Simulation summary

## antifluorite Ca2Si(111) surface, 12.4 Å film
PBEsol results
electron affinity: 2.20 eV

## α-quartz SiO2 [P3221], (0001) surface, 12.7 Å film
HSE06@PBE results
electron affinity: 4.03 eV
observed: SiO2 (phase not stated): electron affinity 0.9 eV